| crystal | space group | theory | result |
|---|---|---|---|
| Ru2ZnGe | Fm-3m | r²SCAN | Im ε_inter at ħω = 0.5 eV 47; Im ε_inter at ħω = 0.75 eV 21; Im ε_inter at ħω = 1 eV 8.5; Im ε_inter at ħω = 1.25 eV 3.7; Im ε_inter at ħω = 1.5 eV 2.8; Im ε_inter at ħω = 2 eV 5.3 |
| CuSn₂Y | P4/nmm | r²SCAN | Im ε_inter at ħω = 3 eV 14; Im ε_inter at ħω = 5 eV 7.3 |
| AlAuZr₂ | I4/mmm | r²SCAN | Im ε_inter at ħω = 0.5 eV 52; Im ε_inter at ħω = 0.75 eV 37; Im ε_inter at ħω = 1 eV 26; Im ε_inter at ħω = 1.25 eV 18; Im ε_inter at ħω = 1.5 eV 15; Im ε_inter at ħω = 2 eV 12 |
| Co₃RhSc₂ | P6₃/mmc | r²SCAN | Im ε_inter at ħω = 3 eV 17; Im ε_inter at ħω = 5 eV 8.9 |
| InMg₆Zn₅ | P2/m | r²SCAN | Im ε_inter at ħω = 0.5 eV 99; Im ε_inter at ħω = 0.75 eV 79; Im ε_inter at ħω = 1 eV 49; Im ε_inter at ħω = 1.25 eV 27; Im ε_inter at ħω = 1.5 eV 13; Im ε_inter at ħω = 2 eV 10 |
| Ir₅Nb₂Rh | Pbam | r²SCAN | Im ε_inter at ħω = 3 eV 40; Im ε_inter at ħω = 5 eV 12 |
| Sr2Zn2Ga | C2/c | r²SCAN | Im ε_inter at ħω = 0.5 eV 70; Im ε_inter at ħω = 0.75 eV 56; Im ε_inter at ħω = 1 eV 45; Im ε_inter at ħω = 1.25 eV 32; Im ε_inter at ħω = 1.5 eV 25; Im ε_inter at ħω = 2 eV 14 |
| Hf₃InPd₄ | P4/mmm | r²SCAN | Im ε_inter at ħω = 3 eV 8.7; Im ε_inter at ħω = 5 eV 12 |
| As₂Lu₃Se | P3̄m1 | r²SCAN | Im ε_inter at ħω = 3 eV 7.9; Im ε_inter at ħω = 5 eV 9.9 |
| AgTe₄Y₅ | I4/m | r2SCAN+rVV10 | Im ε_inter at ħω = 0.5 eV 41; Im ε_inter at ħω = 0.75 eV 31; Im ε_inter at ħω = 1 eV 32; Im ε_inter at ħω = 1.25 eV 21; Im ε_inter at ħω = 1.5 eV 11; Im ε_inter at ħω = 2 eV 8.1 |
| Ga₂NbV₃ | C2/m | r²SCAN | Im ε_inter at ħω = 0.5 eV 74; Im ε_inter at ħω = 0.75 eV 49; Im ε_inter at ħω = 1 eV 43; Im ε_inter at ħω = 1.25 eV 38; Im ε_inter at ħω = 1.5 eV 30; Im ε_inter at ħω = 2 eV 25 |
| Al₂InZr | P4/mmm | r²SCAN | Im ε_inter at ħω = 3 eV 18; Im ε_inter at ħω = 5 eV 14 |